crystal & space group & case & theory & remark & result & experiment \\
\hline
SbGa$_{3}$N$_{2}$As$_{2}$ & No. 156 & - & PET-MAD-S 1.6 (machine-learned potential) & doubtful: this method may have relaxed the cell to another structure than the given one & compression modulus 53 GPa & - \\
Ta2AgBr12 & P-1 & - & rVV10 & without LO-TO splitting & highest Γ-point phonon frequency 240 cm⁻¹ & - \\
B$_{4}$N$_{2}$AsP & No. 6 & 4.5 GPa & DFT-PBEsol & - & lowest Γ-point phonon frequency excluding acoustic modes (imaginary reported as negative) 158.1 cm⁻¹ & - \\
ZnCuPdCa & No. 160 & - & DFT-PBEsol & - & density of electronic states g(E) within roughly 0.2 eV on either side of the Fermi level 0.409 states/eV per atom; avg. Fermi velocity v$_{F}$ 7.644 10⁵ m/s; VRH shear modulus G 27.59 GPa; VRH-averaged elastic modulus E 71.29 GPa; elastic stiffness constant C$_{11}$ 135.4 GPa; elastic stiffness constant C$_{12}$ 56.14 GPa & - \\
TiNbF6 & Fm-3m & - & DFT-r2SCAN & doubtful: the run may have ended in a false, metastable or unconverged electronic or spin state & lowest Γ-point phonon frequency excluding acoustic modes (imaginary reported as negative) -1119 cm⁻¹ & - \\
Ag$_{2}$InAu & No. 99 & in the AuInSn$_{2}$ lattice & r2SCAN+D3(BJ)-ATM & doubtful & avg. Fermi velocity v$_{F}$ 8.558 10⁵ m/s & - \\
AlIr$_{2}$TaCa & No. 119 & - & DFT-PBEsol & - & elastic stiffness constant C$_{33}$ 243.4 GPa; elastic stiffness constant C$_{44}$ 34.98 GPa; Drude ħω_p (rms average over x, y and z) 3.582 eV; unscreened plasma energy in the basal plane 3.488 eV; c-axis unscreened plasma energy 3.764 eV; ρ$_{0λ}$ averaged over transport directions 14.51 10⁻¹⁶ Ω m² & - \\
Cs2Y2S3Te & P3m1 & -3% biaxial strain in the (0001) plane & DFT-r2SCAN & - & energy relative to the unstrained structure 15.80 meV/atom; average of the two in-plane principal stresses (tension taken as positive) -2.799 GPa & - \\
RbLuTe2 & P63/mmc & - & DFT-r2SCAN & - & density ρ 5.884 g/cm3; mean NN distance 3.207 Å; lattice parameter a 4.443 Å; lattice parameter c 17.02 Å; average nearest-neighbor distance at the 6-coordinate Lu site 3.062 Å & - \\
K2CaSnGeS4 & Cm & - & DFT-PBEsol & doubtful & average ε$_{∞}$ 6.984; long-wavelength index of refraction (isotropic average) 2.643 & - \\
ordered Mg$_{0.75}$Zn$_{0.25}$Te & No. 215 & (111) biaxial strain, ε = +4.5% & r2SCAN+D3(BJ)-ATM & - & energy relative to the unstrained structure 29.05 meV/atom; average of the two in-plane principal stresses (tension taken as positive) 3.097 GPa & - \\
Pd$_{2}$LaMgSi & No. 119 & - & DFT-PBEsol & - & compression modulus 102 GPa & - \\
SnIn$_{2}$ZnO$_{6}$ & No. 148 & - & PET-OMat-S+D3(BJ) (machine-learned potential) & - & VRH shear modulus G 57.69 GPa; VRH-averaged elastic modulus E 151.2 GPa; elastic stiffness constant C$_{11}$ 239.5 GPa; elastic stiffness constant C$_{12}$ 121.0 GPa; elastic stiffness constant C$_{13}$ 66.48 GPa; elastic stiffness constant C$_{33}$ 221.2 GPa & - \\
Zn$_{2}$AuMg & No. 139 & - & PET-MAD-S 1.6 (machine-learned potential) & - & lowest Γ-point phonon frequency excluding acoustic modes (imaginary reported as negative) 102.6 cm⁻¹ & - \\
2H-SiC & P63mc & - & DFT-r2SCAN & - & lowest Γ-point phonon frequency excluding acoustic modes (imaginary reported as negative) 271.4 cm⁻¹; orientation-averaged phonon thermal conductivity at 300 K 481.4 W/(m K); κ$_{L}$ (⊥ c, 300 K) 504.4 W/(m K); lattice thermal conductivity κ$_{L}$ along c at 300 K 435.4 W/(m K); orientation-averaged phonon thermal conductivity at 300 K for isotopically pure material 543.4 W/(m K) & SiC (4H, P63mc): thermal conductivity = 5 W/(cm K), thermal conductivity = 345 W/(m K) (single crystal, along c, 300 K, semi-insulating); SiC (α, P63mc): thermal conductivity = 490 W/(m K) (in the basal plane) \\
Fe$_{3}$Ti$_{2}$S$_{4}$ & No. 8 & - & SOGGA & - & atomic volume 13.8 Å^3/atom & - \\